Calculations on SiO2 (space group P1) (+2% biaxial strain parallel to (001)) with PBEsol yield an E(ε) − E(0) of 3.658 meV/atom and a mean biaxial stress (tension positive) of 1.974 GPa.
With GFN1-xTB (tight binding), we obtain for InGaN2 (space group Cm) (+2.4% biaxial strain parallel to (010)) an E(ε) − E(0) of 8.422 meV/atom and a mean biaxial stress (tension positive) of 3.703 GPa.
Calculations on gamma-Ca2SiO4 (space group Pnma) (-4.5% (001) biaxial strain, out-of-plane dimension fixed) with CHGNet 0.3.0 (machine-learned potential) yield an E(ε) − E(0) of 34.73 meV/atom and a mean biaxial stress (tension positive) of -9.696 GPa.
Calculations on Na2Sr2CS (space group P-6) (+3% uniaxial strain along [0001]) with PBEsol yield an E(ε) − E(0) of 3.751 meV/atom and a σ (uniaxial, tension positive) of 1.871 GPa.